{"compound": "MgPd₇As₂", "space_group": "I4/mmm", "method": "DFT (r2SCAN)", "absorption cross section per unit volume of a small sphere in water from 400 to 700 nm [μm²/μm³]": 18, "absorption cross section per unit volume of a small sphere in water from 700 to 1350 nm [μm²/μm³]": 5.0}
{"compound": "SrLaPt₂Ge₄", "space_group": "Amm2", "method": "DFT (r2SCAN)", "absorption cross section per unit volume of a small sphere in water from 400 to 700 nm [μm²/μm³]": 18, "absorption cross section per unit volume of a small sphere in water from 700 to 1350 nm [μm²/μm³]": 7.9}
{"compound": "HfRhAu₂", "space_group": "P4/nmm", "method": "DFT (r2SCAN)", "absorption cross section per unit volume of a small sphere in water from 400 to 700 nm [μm²/μm³]": 13, "absorption cross section per unit volume of a small sphere in water from 700 to 1350 nm [μm²/μm³]": 7.0}
{"compound": "Pd₁₃S₃", "space_group": "Fd3̄m", "method": "DFT (r2SCAN)", "absorption cross section per unit volume of a small sphere in water from 400 to 700 nm [μm²/μm³]": 17, "absorption cross section per unit volume of a small sphere in water from 700 to 1350 nm [μm²/μm³]": 5.2}